Computed values

Calculations on LaGeAl in P-6m2 with DFT (PBEsol) (remark: doubtful) yield a Drude plasma energy ħω_p averaged over directions of 1.952 eV, an intraband plasma frequency ωp (E ∥ ab) of 2.053 eV and a ħω_p,c of 1.732 eV.